First-principles data

Calculations on the Pb_Al defect (site 2 of 3) in La₂Au₃AgAl₄ (C222) (substituted fraction x = 1/12) with BEEF-vdW (remark: doubtful: it includes the strain energy of another functional's geometry) yield a ΔE_sub of 1.16 eV.
Calculations on the neutral V_Ca defect in Ca₂AsI (R3̄m) (supercell of 28 atoms) with HSE06 hybrid DFT yield a calculated widest DOS gap near the Fermi level E_F of 1.474 eV, a calculated HOMO-LUMO gap of 0.767 eV, a total magnetic moment per cell of 2 Bohr magnetons and a maximum atom-resolved spin moment of 0.390 Bohr magnetons.
With SOGGA, we obtain for KNaTl₂O₂(010) surface (Cm) (5.3-Å-thick slab) a conduction band minimum below the vacuum level of 2.40 eV.
With v2-sregTM, we obtain for the (001) surface of Mg4In4Sn (I4/mmm) (6.6 Å film) a calculated band gap of 0.00 eV.
With PET-OMat-S (machine-learned potential), we obtain for Cu₂AlGaSe₂Te₂ (C2) an average volume per atom of 25.2 Å³ per atom.
With HSE06 hybrid DFT, we obtain for TaIrNi₄ (F4̄3m) an average volume per atom of 11.9 Å³ per atom.
With r²SCAN+SOC, we obtain for ZrPdAg(100) surface (I4mm) (8.7-Å-thick slab) a vacuum work function of 3.95 eV.
With r2SCAN meta-GGA, we obtain for a neutral Co vacancy (next to 4 Co and 8 Pt) in Co3Pt5 (Cmmm) (32-atom cell) an average nearest-neighbor outward relaxation at the defect site of -0.010 Å and a largest displacement of a host atom of 0.028 Å.
With r2SCAN meta-GGA, we obtain for Pt substituting for Mo (12-fold site) in Mo3B2 (P4/mbm) (1 in 18) a unit-cell parameter a of 6.019 Å, a lattice parameter c of 3.146 Å, an average of the 12 shortest interatomic distances from the doping site of 2.654 Å and a change in cell volume per atom of -0.070 %.
Calculations on the neutral V_Cu defect (site 1 of 2) in TaRhCu₂ (I4̄m2) (supercell of 36 atoms) with HSE12s yield a density of states within about 0.4 eV of the Fermi energy of 0.348 states/eV per atom.
With BEEF-vdW, we obtain for TaRuSi(010) surface (Pnma) (7.7-Å-thick slab) a density of states within about 0.2 eV of the Fermi energy of 0.881 states/eV per atom.
Calculations on IrO₃(112̄0) surface (R3̄c) (7.2-Å-thick slab) with HSE06 hybrid DFT yield a density of states within about 0.2 eV of the Fermi energy of 0.368 states/eV per atom.